Computed values

Task: estimate the r2SCAN+U result for MgCoP2O7 (P-1).
Answer: E(VB) − E(VB−1) in the spin channel of the valence-band maximum 0.00 eV

Task: estimate the r2SCAN + SOC result for HfP2O7 (P21/c).
Answer: spin splitting ΔEVB 0.00 meV, valence-band spin-splitting constant 0.00 eV Å, conduction-band spin splitting Δc 0.00 meV and conduction-band spin-splitting coefficient α 0.00 eV Å

Q: What does r2SCAN+rVV10 give for PrGdH2Br4 (P-6m2) (remark: 4f levels left out)?
A: The energy above the convex hull is 6 meV/atom, the ρ_calc is 5.46 g/cm^3 and the M_tot (excl. Pr 4f) is 0.00 μB per formula unit.

Task: estimate the r2SCAN result for Sc2TaRu5Si2 (P4/mbm).
Answer: mean net atomic charge of Sc from Bader analysis 1.65 e, mean net atomic charge of Ta from Bader analysis 1.28 e, mean net atomic charge of Ru from Bader analysis -1.17 e and mean net atomic charge of Si from Bader analysis 0.64 e

Task: estimate the r2SCAN result for Pd12CuIn3 (P4/mmm).
Answer: maximum ρλ over the transport axes 22.6 ×10⁻¹⁶ Ω m²

Q: What does r2SCAN give for Sr3Ni4P4 (Immm)?
A: The Sr 4d partial density of states at the Fermi level per eV per Sr atom is 0.29, the Ni 3d partial density of states at the Fermi level per eV per Ni atom is 0.82 and the P 3p partial density of states at the Fermi level per eV per P atom is 0.41.

Task: estimate the r2SCAN result for Zr2Co3Ge (R-3m).
Answer: avg. Bader vol. (Zr) 13.6 Å3, avg. Bader vol. (Co) 13.8 Å3 and avg. Bader vol. (Ge) 15.4 Å3

Task: estimate the r2SCAN shifted to the HSE06 gap result for Ca5SiO4(PO4)2 (P212121).
Answer: photon energy at which the direct absorption coefficient reaches 1 μm⁻¹ 7.27 eV, theoretical absorption threshold measured from the band-gap energy 0.64 eV, photon energy at which the direct absorption coefficient reaches 10 μm⁻¹ 8.20 eV, α_direct at λ = 589 nm 0.00 per μm and photovoltaic efficiency limit of a 0.5 μm film from direct optical transitions 0.0 %